amorphous InGaZnO4 with an O vacancy, averaged over 5 O sites, each coordinated by 2 In, 1 Ga and 1 Zn by HSE06 (remark: a learned potential made the glass; not checked against measurements) → lowest single-hop barrier (charge +2, the vacancy moves) 0.47 eV